C6H8N2 (space group P2_1/c, #14) by TASK → conduction-band effective mass 2.63 m0
Pb5Se2I6 (space group C2/m, #12), keeping the Pb5S2I6 lattice by r2SCAN+rVV10 → conduction-band effective mass 0.43 m0
chalcopyrite CuBSe2 (space group I-42d), at 3 GPa by AM05 → conduction-band effective mass 0.42 m0
Na3Mn2BiO6 (space group C2, #5) by DFT (r2SCAN) → conduction-band effective mass 1.87 m0
InSe, free-standing 2D crystal, uniaxial Δa/a_0 = -0.8%, with a the shortest lattice vector by DFT (r2SCAN) → conduction-band effective mass 0.20 m0
BN (space group Fmm2), +1.5% shear strain between [100] and [010] by TASK → conduction-band effective mass 0.47 m0
Rb2CaMgSb2 (space group P-4m2, #115) by vdW-DF3-opt2 → conduction-band effective mass 0.15 m0
ordered In2CS0.5Se0.5 (space group I-4, #82) by DFT (PBEsol) → conduction-band effective mass 0.05 m0
PbGeBr4 (space group C2/m, #12) by hybrid DFT (HSE06) → conduction-band effective mass 0.39 m0
SrS3 (space group Aea2), +2.4% biaxial strain in the (001) plane, other dimensions held by GLLB-SC → conduction-band effective mass 0.87 m0
Cs2BaPb2Te4 (space group C2/m, #12), +1.2% [001]/[010] shear strain by DFT (r2SCAN) → conduction-band effective mass 0.30 m0
SnO2 (space group Fd-3m), +3% shear strain between [110] and [001] by DFT (PBEsol) → conduction-band effective mass 0.32 m0; vs observed: unstrained SnO2 (P42/mnm): electron mass = 0.3 m_e (density-of-states)
Ga4Al3P3As4 (space group Imm2) by BLYP+D3(BJ) → conduction-band effective mass 0.15 m0
BaSrLuFeO6 (space group F-43m, #216) by DFT (PBEsol) (remark: doubtful: the gap is so narrow that the bands may be inverted) → conduction-band effective mass 0.61 m0
CuBSSe (space group Cc, #9), +1.6% equibiaxial strain in (100) by DFT (PBEsol) → conduction-band effective mass 0.43 m0
Sn2H2Cl4 (space group P2_1/c, #14), at a pressure of 1.5 GPa by hybrid DFT (HSE06) → conduction-band effective mass 1.21 m0